Computed values

Within r2SCAN, alpha-ThC2 (C2/c, #15) is found to have a mean Bader charge (Th) of 2.19 e and a mean Bader charge (C) of -1.09 e.

Within r2SCAN+U, Fe10O9F11 (Pm, #6) is found to have a mean Bader charge (Fe) of 1.95 e, a mean Bader charge (O) of -1.20 e and a mean Bader charge (F) of -0.79 e.

Mg2Ga5 (C2/m, #12) was studied in r2SCAN, where its mean Bader charge (Mg) equals 1.54 e and its mean Bader charge (Ga) equals -0.62 e.

Ba3Ca2Au4 (C2/m, #12) was studied in r2SCAN, where its mean Bader charge (Ba) equals 1.18 e, its mean Bader charge (Ca) equals 1.27 e and its mean Bader charge (Au) equals -1.52 e.

Within r2SCAN, SrO2 (Immm, #71) is found to have a mean Bader charge (Sr) of 1.63 e and a mean Bader charge (O) of -0.81 e.

RbScInTe3 (P21/m, #11) was studied in r2SCAN+rVV10, where its mean Bader charge (Rb) equals 0.79 e, its mean Bader charge (Sc) equals 1.69 e, its mean Bader charge (In) equals 0.47 e and its mean Bader charge (Te) equals -0.99 e.

Within r2SCAN, CuZn15 (P-6m2) is found to have a mean Bader charge (Cu) of -0.18 e and a mean Bader charge (Zn) of 0.01 e.

Within r2SCAN, Mg2PdAu (Fm-3m, #225) is found to have a mean Bader charge (Mg) of 1.60 e, a mean Bader charge (Pd) of -1.37 e and a mean Bader charge (Au) of -1.84 e.

Cu2ZnGeTe3S (Cm, #8) was studied in r2SCAN+rVV10, where its mean Bader charge (Cu) equals 0.30 e, its mean Bader charge (Zn) equals 0.67 e, its mean Bader charge (Ge) equals 0.63 e, its mean Bader charge (Te) equals -0.35 e and its mean Bader charge (S) equals -0.83 e.

δ-AuSn (P63/mmc) was studied in r2SCAN, where its mean Bader charge (Au) equals -0.68 e and its mean Bader charge (Sn) equals 0.68 e.

CsAgTeS3 (P21/c, #14) was studied in r2SCAN+rVV10, where its mean Bader charge (Cs) equals 0.82 e, its mean Bader charge (Ag) equals 0.37 e, its mean Bader charge (Te) equals 1.23 e and its mean Bader charge (S) equals -0.81 e.

Within r2SCAN, HoMo3B7 (Pnma, #62) is found to have a mean Bader charge (Ho) of 1.58 e, a mean Bader charge (Mo) of 0.86 e and a mean Bader charge (B) of -0.60 e.

Within r2SCAN, YMg8Cu4 (I4/mmm, #139) is found to have a mean Bader charge (Y) of 1.35 e, a mean Bader charge (Mg) of 1.24 e and a mean Bader charge (Cu) of -2.75 e.

LaCuAs (P63/mmc, #194) was studied in r2SCAN, where its mean Bader charge (La) equals 1.49 e, its mean Bader charge (Cu) equals -0.31 e and its mean Bader charge (As) equals -1.19 e.

Within r2SCAN, In2Zr3OF12 (R-3m, #166) is found to have a mean Bader charge (In) of 0.98 e, a mean Bader charge (Zr) of 2.87 e, a mean Bader charge (O) of -1.27 e and a mean Bader charge (F) of -0.77 e.

C12H8Cl2FeN4 (P21/c, #14) was studied in r2SCAN+rVV10, where its mean Bader charge (Fe) equals 1.41 e, its mean Bader charge (C) equals 0.35 e, its mean Bader charge (N) equals -1.30 e, its mean Bader charge (H) equals 0.12 e and its mean Bader charge (Cl) equals -0.69 e.